{"formula": "SrHfSb", "sg": "No. 139", "xc": "SevenNet-l3i5 (machine-learned potential)", "E_form [eV per atom]": -0.58}